| crystal | space group | functional | result |
|---|---|---|---|
| Hg₅Li | P6̄2m | isotropic Eliashberg theory in PBEsol | superconducting critical temperature T_c from the isotropic Eliashberg equations 2.5 K |
| RbHS | P21/m | r2SCAN meta-GGA | electron effective mass 0.42 m0 |